Computed values

Task: estimate the a collision-limit estimate on ωB97M(2)//PBE0-D3(BJ) result for the gas-phase reaction [Y(iBu)3]2 → 2 Y(iBu)3 (remark: not checked against measurements).
Answer: log10 k_∞ (s⁻¹), upper bound, 200 °C -1.2, log10 k_∞ (s⁻¹), upper bound, 300 °C 2.7 and log10 k_∞ (s⁻¹), upper bound, 400 °C 5.4

Q: What does a collision-limit estimate on r2SCAN-D4//PBE0-D3(BJ) give for the gas-phase reaction Co(CO)2(NO)(NH3) → Co(CO)(NO)(NH3) + CO (remark: not checked against measurements; the functionals disagree widely; the program warned about an electronic state)?
A: The log10 k_∞ (s⁻¹), upper bound, 200 °C is -0.4, the log10 k_∞ (s⁻¹), upper bound, 300 °C is 2.8 and the log10 k_∞ (s⁻¹), upper bound, 400 °C is 5.1.

Task: estimate the a collision-limit estimate on ωB97M-V//PBE0-D3(BJ) result for the gas-phase reaction [Cd(NEt2)2]2 → 2 Cd(NEt2)2 (remark: not checked against measurements).
Answer: log10 k_∞ (s⁻¹), upper bound, 200 °C 5.3, log10 k_∞ (s⁻¹), upper bound, 300 °C 8.0 and log10 k_∞ (s⁻¹), upper bound, 400 °C 9.9

Task: estimate the a collision-limit estimate on CCSD(T)//PBE0-D3(BJ) result for the gas-phase reaction AlF2 → AlF + F (remark: not checked against measurements).
Answer: log10 k_∞ (s⁻¹), upper bound, 200 °C -32.8, log10 k_∞ (s⁻¹), upper bound, 300 °C -24.3 and log10 k_∞ (s⁻¹), upper bound, 400 °C -18.4

Task: estimate the a collision-limit estimate on PBE0-D3(BJ) result for the gas-phase reaction MoCpEt(CO)3 → MoCpEt(CO)2 + CO (remark: not checked against measurements).
Answer: log10 k_∞ (s⁻¹), upper bound, 200 °C 5.7, log10 k_∞ (s⁻¹), upper bound, 300 °C 7.9 and log10 k_∞ (s⁻¹), upper bound, 400 °C 9.3

Task: estimate the a collision-limit estimate on CCSD(T)//PBE0-D3(BJ) result for the gas-phase reaction SbMe2 → SbMe + Me (remark: not checked against measurements).
Answer: log10 k_∞ (s⁻¹), upper bound, 200 °C -7.0, log10 k_∞ (s⁻¹), upper bound, 300 °C -2.8 and log10 k_∞ (s⁻¹), upper bound, 400 °C 0.2

Task: estimate the a collision-limit estimate on ωB97M(2)//PBE0-D3(BJ) result for the gas-phase reaction GeMe(OMe)3 → Ge(OMe)3 + Me (remark: not checked against measurements).
Answer: log10 k_∞ (s⁻¹), upper bound, 200 °C -19.9, log10 k_∞ (s⁻¹), upper bound, 300 °C -13.3 and log10 k_∞ (s⁻¹), upper bound, 400 °C -8.6

Task: estimate the a collision-limit estimate on CCSD(T)//PBE0-D3(BJ) result for the gas-phase reaction WCl3(NH2)3 → WCl2(NH2)3 + Cl (remark: not checked against measurements).
Answer: log10 k_∞ (s⁻¹), upper bound, 200 °C -8.2, log10 k_∞ (s⁻¹), upper bound, 300 °C -3.7 and log10 k_∞ (s⁻¹), upper bound, 400 °C -0.6

Task: estimate the a collision-limit estimate on r2SCAN-D4//PBE0-D3(BJ) result for the gas-phase reaction Cr(C6H6)(CO)3 → Cr(CO)3 + C6H6 (remark: not checked against measurements; a ground state's spin is unsure).
Answer: log10 k_∞ (s⁻¹), upper bound, 200 °C -12.6, log10 k_∞ (s⁻¹), upper bound, 300 °C -6.7 and log10 k_∞ (s⁻¹), upper bound, 400 °C -2.5

Q: What does a collision-limit estimate on r2SCAN-D4//PBE0-D3(BJ) give for the gas-phase reaction CoCp(CO)2 → CoCp(CO) + CO (remark: not checked against measurements)?
A: The log10 k_∞ (s⁻¹), upper bound, 200 °C is -2.5, the log10 k_∞ (s⁻¹), upper bound, 300 °C is 1.1 and the log10 k_∞ (s⁻¹), upper bound, 400 °C is 3.7.

Task: estimate the a collision-limit estimate on CCSD(T)//PBE0-D3(BJ) result for the gas-phase reaction ZrMe(NMe2)3 → Zr(NMe2)3 + Me (remark: not checked against measurements).
Answer: log10 k_∞ (s⁻¹), upper bound, 200 °C -15.8, log10 k_∞ (s⁻¹), upper bound, 300 °C -9.9 and log10 k_∞ (s⁻¹), upper bound, 400 °C -5.8

Q: What does a collision-limit estimate on ωB97M-V//PBE0-D3(BJ) give for the gas-phase reaction SiCl3(OPh) → SiCl3 + OPh (remark: not checked against measurements)?
A: The log10 k_∞ (s⁻¹), upper bound, 200 °C is -26.0, the log10 k_∞ (s⁻¹), upper bound, 300 °C is -18.0 and the log10 k_∞ (s⁻¹), upper bound, 400 °C is -12.3.

Task: estimate the a collision-limit estimate on ωB97M-V//PBE0-D3(BJ) result for the gas-phase reaction V(NiPr2)4 → V(NiPr2)3 + NiPr2 (remark: not checked against measurements).
Answer: log10 k_∞ (s⁻¹), upper bound, 200 °C 1.6, log10 k_∞ (s⁻¹), upper bound, 300 °C 5.1 and log10 k_∞ (s⁻¹), upper bound, 400 °C 7.5

Task: estimate the a collision-limit estimate on ωB97M-V//PBE0-D3(BJ) result for the gas-phase reaction InMe(NMe2)2 → In(NMe2)2 + Me (remark: not checked against measurements).
Answer: log10 k_∞ (s⁻¹), upper bound, 200 °C -12.1, log10 k_∞ (s⁻¹), upper bound, 300 °C -6.9 and log10 k_∞ (s⁻¹), upper bound, 400 °C -3.2

Task: estimate the a collision-limit estimate on r2SCAN-D4//PBE0-D3(BJ) result for the gas-phase reaction RuO → Ru + O (remark: not checked against measurements; spin-orbit coupling is treated only roughly).
Answer: log10 k_∞ (s⁻¹), upper bound, 200 °C -39.9, log10 k_∞ (s⁻¹), upper bound, 300 °C -30.2 and log10 k_∞ (s⁻¹), upper bound, 400 °C -23.3

Q: What does a collision-limit estimate on PBE0-D3(BJ) give for the gas-phase reaction [NiI2]2 → 2 NiI2 (remark: not checked against measurements; a ground state's spin is unsure)?
A: The log10 k_∞ (s⁻¹), upper bound, 200 °C is 2.9, the log10 k_∞ (s⁻¹), upper bound, 300 °C is 5.5 and the log10 k_∞ (s⁻¹), upper bound, 400 °C is 7.3.

Task: estimate the a collision-limit estimate on r2SCAN-D4//PBE0-D3(BJ) result for the gas-phase reaction AuMe(py) → AuMe + pyridine (py: pyridine) (remark: not checked against measurements).
Answer: log10 k_∞ (s⁻¹), upper bound, 200 °C 2.4, log10 k_∞ (s⁻¹), upper bound, 300 °C 5.0 and log10 k_∞ (s⁻¹), upper bound, 400 °C 6.9

Task: estimate the a collision-limit estimate on ωB97M(2)//PBE0-D3(BJ) result for the gas-phase reaction SiF3Br → SiF3 + Br (remark: not checked against measurements).
Answer: log10 k_∞ (s⁻¹), upper bound, 200 °C -28.7, log10 k_∞ (s⁻¹), upper bound, 300 °C -20.8 and log10 k_∞ (s⁻¹), upper bound, 400 °C -15.2

Task: estimate the a collision-limit estimate on PBE0-D3(BJ) result for the gas-phase reaction Mg(NEtMe)2 → Mg(NEtMe) + NEtMe (remark: not checked against measurements).
Answer: log10 k_∞ (s⁻¹), upper bound, 200 °C -10.1, log10 k_∞ (s⁻¹), upper bound, 300 °C -4.9 and log10 k_∞ (s⁻¹), upper bound, 400 °C -1.2

Task: estimate the a collision-limit estimate on ωB97M-V//PBE0-D3(BJ) result for the gas-phase reaction [MoCl4]2 → 2 MoCl4 (remark: not checked against measurements; a ground state's spin is unsure; at the collision or kT/h limit).
Answer: log10 k_∞ (s⁻¹), upper bound, 300 °C 13.1

Task: estimate the a collision-limit estimate on ωB97M-V//PBE0-D3(BJ) result for the gas-phase reaction Cu(dmae) → Cu + dmae (dmae: 2-dimethylaminoethoxo) (remark: not checked against measurements).
Answer: log10 k_∞ (s⁻¹), upper bound, 200 °C -16.1, log10 k_∞ (s⁻¹), upper bound, 300 °C -10.3 and log10 k_∞ (s⁻¹), upper bound, 400 °C -6.3

Task: estimate the a collision-limit estimate on r2SCAN-D4//PBE0-D3(BJ) result for the gas-phase reaction In(NMe2)2(OH) → In(NMe2)2 + OH (remark: not checked against measurements).
Answer: log10 k_∞ (s⁻¹), upper bound, 200 °C -18.3, log10 k_∞ (s⁻¹), upper bound, 300 °C -12.1 and log10 k_∞ (s⁻¹), upper bound, 400 °C -7.6

Q: What does a collision-limit estimate on CCSD(T)//PBE0-D3(BJ) give for the gas-phase reaction V(NHMe)4 → V(NHMe)3 + NHMe (remark: not checked against measurements)?
A: The log10 k_∞ (s⁻¹), upper bound, 200 °C is -15.8, the log10 k_∞ (s⁻¹), upper bound, 300 °C is -9.5 and the log10 k_∞ (s⁻¹), upper bound, 400 °C is -5.1.

Task: estimate the a collision-limit estimate on ωB97M(2)//PBE0-D3(BJ) result for the gas-phase reaction SnMe3(nBu) → SnMe3 + nBu (remark: not checked against measurements).
Answer: log10 k_∞ (s⁻¹), upper bound, 200 °C -11.6, log10 k_∞ (s⁻¹), upper bound, 300 °C -6.1 and log10 k_∞ (s⁻¹), upper bound, 400 °C -2.2